First-principles data

When KLaGeS4 in P21, #4 is calculated with r2SCAN, the ΔHf is -1.52 eV per atom.
When ZrTiSn in I4/mmm, #139 is calculated with PBE, the net spin moment is 0.00 μB per atom.
When HgNbO3 in P-1 is calculated with r2SCAN+D4 (remark: without LO-TO splitting), the highest phonon wavenumber at q = 0 (without LO–TO splitting) is 779 1/cm.
We ran PBEsol on MgPd2Al in Fm-3m and found that its net spin moment is 0.00 μB per atom.
We ran r2SCAN on TaNbSe2Br2 in Pmn21, #31 and found that its mh* along the heaviest direction is 1.35 m_0, its VB1–VB2 splitting at the VBM is 0.85 eV, its minimum interband spacing to the next-higher band over near-edge electron states is 0.00 eV, its smallest separation ΔE_min to the next band for near-edge hole states is 0.22 eV and its avg. in-plane mh* from r2SCAN is 0.63 m_0.
We ran a learned potential, harmonic, on a structure that the potential relaxed and DFT didn't on Rb2LiGaF6 in Fm-3m, #225 and found that its MLIP-predicted lowest ω_opt(Γ) (< 0 if imaginary) is 115 1/cm, its highest Γ-point phonon frequency without LO-TO splitting (machine-learning potential) is 530 1/cm, its lowest cell-doubling zone-boundary phonon frequency (MLIP, imaginary modes shown as negative) is 58 1/cm, its largest imaginary phonon frequency from a machine-learning potential (given as negative, 0 if none) is 0 1/cm, its highest phonon frequency from a machine-learned interatomic potential is 530 1/cm and its average phonon frequency from a machine-learning interatomic potential is 242 1/cm.
When MgPbSn in R3m, #160 is calculated with r2SCAN, the ΔHf is -0.03 eV per atom.
When PoTe2O6 in P21/c, #14 is calculated with G0W0 from r2SCAN (with r2SCAN's spin-orbit coupling added), the calculated spin-orbit-corrected G0W0 minimum direct gap is 2.64 eV and the calculated difference between the direct and fundamental band gaps (G0W0+SOC) is 0.02 eV.
We ran r2SCAN+rVV10 on Cs2NbSCl5 in I4mm, #107 and found that its static dielectric constant κ is 6.0.
We ran r2SCAN on ordered W0.5Mo0.5O3 in Pc, #7 and found that its ε_inf is 5.54.
We ran r2SCAN+rVV10 on β-SbBr3 and found that its quadrupole coupling eQV_zz of ¹²¹Sb is 8.98 mm/s.
We ran r2SCAN+rVV10 on Ca(SCN)2 in P42/nmc and found that its energy relative to the most stable decomposition products is 271 meV atom⁻¹.
When K2MgF4 in Fd-3m, #227 is calculated with r2SCAN, the calculated smallest direct gap is 7.13 eV.
When K2Al2Sb2O7 in P-3m1 is calculated with a calculation of effective masses (r2SCAN on HSE06's structure, without spin-orbit coupling), the average effective mass of holes is 3.39 m_0, the DOS effective mass of electrons mde is 1.16 m_0, the electron effective mass in the lightest direction is 0.61 m_0, the heaviest principal electron mass is 1.18 m_0, the energy of the next band above the CBM at the same k-point, relative to the CBM is 1.62 eV and the hole density-of-states effective mass is 8.04 m_0.
When jervisite (NaScSi2O6) is calculated with r2SCAN, the density is 3.21 g cm⁻³, the energy relative to the most stable decomposition products is -36 meV atom⁻¹ and the E_coh per atom is 6.31 eV per atom.
As measured, LiCaAlF6 (P-31c) has a thermal conductivity of 5.5 W/(m K) (single crystal). When LiCaAlF6 in P-31c, #163 (temperature: 300) is calculated with Boltzmann equation in r2SCAN, the avg. lattice thermal conductivity (LTC) at 300 K with the r2SCAN meta-GGA is 4.74 W m-1 K-1.
When Li2TiS3 in Fddd, #70 (gap: G0W0, wavelength: 589, thickness: 500) is calculated with r2SCAN+rVV10 with independent particles and G0W0's gap, the polarization-dependent absorption edge shift is 0.07 eV, the optical absorption coefficient α at 589 nm is 2.65 per μm, the photovoltaic efficiency limit for an absorber thickness of 500 nm is 18.7 % and the IPA optical dielectric constant is 8.59.
When Li2AgIn in F-43m, #216 is calculated with r2SCAN, the ΔHf is -0.31 eV per atom.
When K2TlCl3 in P4/mmm is calculated with r2SCAN+rVV10, the density is 4.07 g cm⁻³, the energy relative to the most stable decomposition products is 21 meV atom⁻¹ and the E_coh per atom is 3.26 eV per atom.
Experiment gives Li2TiO3 (C2/c) a static permittivity of 22 (ceramic, microwave frequency). When beta-Li2TiO3 in C2/c is calculated with HSE06, the static dielectric constant κ is 30.6.
When KNaTiO3 in Cmcm, #63 is calculated with r2SCAN+rVV10, the ΔHf is -2.71 eV per atom.
When ScZr2Sn in Cmcm, #63 is calculated with r2SCAN, the volume is 22.4 Å3/atom.
When InSbSe in P3m1, #156 is calculated with r2SCAN+rVV10, the volume is 31.5 Å3/atom.
When BiSeCl in Pnma, #62 is calculated with r2SCAN, of the electrons alone, at long wavelengths, the birefringence is 0.509 and the n is 2.578.